First-principles data

Q: What does LDA give for the (110) surface of FeCoNi3 (I4mm) (3.5 Å film)?
A: The work function is 4.75 eV.

Task: estimate the r2SCAN+rVV10 result for Ag(Cu) in Ba₂CuO₄ (I4/mmm) (substitution level 1/5).
Answer: density of states within about 0.4 eV of the Fermi level 0.480 states/eV per atom

Q: What does HSE06 give for a NbRh(110) slab (Pmma) (3.7 Å thick layer)?
A: The density of states within about 0.2 eV of the Fermi level is 0.496 states/eV per atom.

Q: What does PBEsol give for ReGaSi (P4/nmm)?
A: The energy of formation is -0.37 eV/atom.

Q: What does TM give for neutral V(Pt) (next to 3 Se and 3 Te) in PtSeTe (P3̄m1) (36-atom simulation cell, with respect to the elemental phases) (remark: doubtful: it includes the strain energy of another functional's geometry)?
A: The defect formation energy is 1.88 eV.

Q: What does PET-OMat-S (machine-learned potential) give for a neutral S-on-Te antisite in In2STe2 (Cm) (35-atom cell, from the pure elements)?
A: The defect formation energy is -0.27 eV.

Task: estimate the r²SCAN result for a CoAg(101̄0) slab (P3̄m1) (4.7 Å thick layer).
Answer: surface energy 1.16 J/m2

Task: estimate the BEEF-vdW result for a MgIn₂Ga₂(100) slab (P4/mbm) (3.6 Å thick layer).
Answer: calculated band gap 0.00 eV

Task: estimate the LDA result for W(Zr) in Zr (zirconium) (Fm3̄m) (substitution level 1/27) (remark: doubtful: it includes the strain energy of another functional's geometry).
Answer: substitution energy 1.28 eV

Q: What does PET-OMat-S (machine-learned potential) give for neutral Alᵢ in ScAl₂ (Cmmm) (Al-rich environment, 72 atoms per supercell)?
A: The defect formation energy is 2.47 eV.

Q: What does r2SCAN+rVV10 give for the (110) surface of Hf2TaIr (P4/mmm) (6.9 Å film) (remark: doubtful)?
A: The density of states within about 0.2 eV of the Fermi level is 1.135 states/eV per atom.

Q: What does r²SCAN give for a Ti₆PtTe₂(101̄0) slab (P6̄2m) (12.5 Å thick layer)?
A: The mean distance to the nearest neighbour is 2.664 Å, the distance between the film's outermost nuclei is 10.69 Å and the shortest distance between two atoms is 2.454 Å.

Q: What does PBEsol give for PdPtGe (P4/nmm)?
A: The volume is 15.6 Å³/atom.

Q: What does PBEsol give for Ir(Ru) in hexagonal perovskite NaBa₃Ru₂O₉ (substitution level 1/4) (remark: not the ground state; doubtful)?
A: The net spin moment of the cell is 5 μB and the largest spin moment on one atom is 1.208 μB.

Task: estimate the PBEsol result for Ta(Mg) (site 1 of 2) in Mg₂SiO₄ (dimagnesium silicate) (P3̄m1) (substitution level 1/8).
Answer: net spin moment of the cell 2.932 μB

Q: What does HSE06 give for neutral V(Sn) in CdSnGeO₅ (C2/c) (cell size N_atoms = 32) (remark: doubtful)?
A: The calculated widest gap near the Fermi level is 1.488 eV.

Q: What does PBEsol give for a thin (0001)-oriented layer of Co₂AlGe₂ (around 9 Å in thickness, indices relative to the ordered structure's axes, outermost Ge exchanged for Si)?
A: The work function is 4.97 eV.

Q: What does r²SCAN give for a neutral Hg vacancy in Tl2HgSiSe4 (I-42m) (32-atom cell)?
A: The mean outward shift of the defect site's first shell of neighbours is 0.038 Å and the largest shift of a host atom is 0.632 Å.

Task: estimate the HSE06 result for Ge(P) in Rb₄CdP₂ (R3̄m) (substitution level 1/8).
Answer: substitution energy 1.55 eV

Task: estimate the r2SCAN+D3(BJ) result for a neutral N-on-C antisite (site 2 of 3) in Hf8C4N3 (C2/m) (30-atom cell).
Answer: density of states within about 0.4 eV of the Fermi level 0.213 states/eV per atom

Q: What does PET-OMat-S (machine-learned potential) give for Au2Cu2Al3InTe8 (C2)?
A: The volume is 30.2 Å³/atom.

Q: What does HSE06 give for an InGa₂Sn(100) slab (P4/nmm) (9.8 Å thick layer)?
A: The density of states within about 0.2 eV of the Fermi level is 0.410 states/eV per atom.

Q: What does r²SCAN give for Pb substituting for Au in L12 AuCu3 (Pm-3m) (1 in 8) (remark: doubtful)?
A: The substitution energy is 1.29 eV.

Q: What does HSE06 give for neutral Y(Sc) in Y₃Sc₂ (R3̄m) (cell size N_atoms = 35)?
A: The density of states within about 0.4 eV of the Fermi level is 1.303 states/eV per atom.